Relaxed structures from a DFT study of the aqueous oxidation of the Si-Ge bond of Si(GeH3)(OH)2-GeH3 (a cluster model of SiGe) by HO2⁻; 1 further explicit water, multistep oxidation

They can include metastable forms and fragments. Learned potentials proposed many of the starting structures.

The reactants' complex (2 Ge, 11 H, 5 O and 1 Si atoms, charge -1, singlet), relaxed in B3LYP-D4 in a continuum of water:
19
pbc="F F F"
O -1.55 -0.941 2.17
Si -0.594 -0.351 0.921
O -1.215 -0.566 -0.538
Ge -0.235 1.999 1.327
Ge 1.465 -1.551 1.242
O 0.015 -1.843 -2.403
O 1.042 -0.866 -2.709
O -0.722 1.242 -2.419
H -2.439 -0.562 2.26
H -0.467 -1.422 -1.603
H 0.604 2.659 0.204
H -1.565 2.795 1.394
H 0.51 2.288 2.654
H 2.58 -1.021 0.31
H 2.011 -1.436 2.686
H 1.321 -3.064 0.942
H 0.524 -0.023 -2.782
H -0.292 2.006 -2.007
H -0.994 0.658 -1.65

The products' complex (2 Ge, 11 H, 5 O and 1 Si atoms, charge -1, singlet), relaxed in B3LYP-D4 in a continuum of water:
19
pbc="F F F"
O -0.03 1.007 1.103
Si -0.469 0.968 -0.494
O -1.494 2.272 -0.707
Ge 1.535 1.366 -1.749
Ge 0.681 -0.272 2.177
O -2.926 -1.449 0.747
O -1.193 -0.37 -0.946
O 0.336 -2.534 -1.132
H -2.42 -1.582 1.562
H 0.967 -2.444 -0.402
H 2.63 0.311 -1.451
H 1.316 1.327 -3.283
H 2.184 2.742 -1.449
H 1.694 -1.079 1.346
H 1.351 0.506 3.318
H -0.475 -1.154 2.678
H -1.186 3.126 -0.367
H -0.234 -1.711 -1.064
H -2.268 -1.03 0.113

An intermediate (2 Ge, 11 H, 5 O and 1 Si atoms, charge -1, singlet), relaxed in B3LYP-D4 in a continuum of water:
19
pbc="F F F"
O 1.389 0.693 -1.316
Si 0.157 0.031 -0.365
O -0.204 0.911 1.05
Ge -1.497 1.264 -1.823
Ge -1.027 -2.073 -0.75
O 1.264 -1.075 0.507
O 2.559 -0.487 0.927
O 1.484 0.732 3.15
H 2.271 0.444 -0.988
H -0.743 1.706 0.932
H -1.665 0.638 -3.246
H -2.971 1.316 -1.302
H -1.189 2.766 -2.143
H -0.649 -2.641 -2.147
H -0.842 -3.258 0.238
H -2.559 -1.827 -0.827
H 2.326 -0.088 1.802
H 0.749 0.848 2.498
H 1.146 0.103 3.805
